Computed values

Formula  System  Method  Remark  Result
free-standing (01-11) film of 6 cation layers cut from hexagonal (P-3m1) La2O3  indexing cell 3.9 × 3.9 × 6.1 Å, surface cell 2×1, H<sub>2</sub>O coverage per face: 3 per 55 Å²  one-shot HSE06 on r2SCAN+rVV10 orbitals and geometries  not checked against measurements; sensitive to the arrangement of H; the k-mesh can miss a band edge  E<sub>ea</sub> relative to the bulk conduction-band edge (mean of both sides) 0.73 eV
amorphous In-Ga-Zn oxide (In:Ga:Zn = 4:2:3)  Ga atom (neighbours O at 1.83, 1.89, 1.91, 1.99 and 2.17 Å; nearest metal Zn at 2.86 Å), defect-free, quenched sample 2  HSE06 ΔSCF on r2SCAN geometries  not checked against measurements; a learned potential made the glass  Ga 2p chemical shift in binding energy, referenced to the average of all Ga sites in the defect-free film 0.07 eV